Simulation summary

MnNiGa4 (P4/mmm) was studied in PET-OMat-S (machine-learned potential), where its shear modulus (VRH average) equals 39.54 GPa, its VRH-averaged elastic modulus E equals 104.7 GPa, its elastic stiffness c11 equals 163.6 GPa, its elastic stiffness c12 equals 47.24 GPa, its elastic stiffness c13 equals 66.72 GPa and its elastic stiffness c33 equals 216.7 GPa. Within MACE-MPA-0 (machine-learned potential), cubic Cr7Sn (Pm-3) is found to have a shear modulus (VRH average) of 75.46 GPa, a VRH-averaged elastic modulus E of 200.3 GPa, an elastic stiffness c11 of 312.2 GPa, an elastic stiffness c12 of 133.5 GPa, an elastic stiffness c44 of 67.39 GPa and a Poisson's ratio (Hill) of 0.327. Within GGA-PBEsol, orthorhombic MgCdZnHgSe4 (Pmm2) is found to have a shear modulus (VRH average) of 17.00 GPa, a VRH-averaged elastic modulus E of 46.14 GPa, a Poisson's ratio (Hill) of 0.357, a longitudinal sound speed in the polycrystalline material of 3.669 km s⁻¹ and a speed of sound (shear waves, polycrystal) of 1.732 km s⁻¹. hexagonal MnAl6Pb2 (P-62m) was studied in MACE-MPA-0 (machine-learned potential) (remark: doubtful: it relaxed to a cell whose proportions differ from the given one's by over 8%), where its shear modulus (VRH average) equals 11.20 GPa, its VRH-averaged elastic modulus E equals 31.50 GPa, its elastic stiffness c11 equals 71.35 GPa, its elastic stiffness c12 equals 56.64 GPa, its elastic stiffness c13 equals 46.62 GPa and its elastic stiffness c33 equals 63.73 GPa.